With r²SCAN+rVV10, we obtain for K2CuCl4·2H2O in P42/mnm a total magnetic moment per atom of 0.08 Bohr magnetons per atom.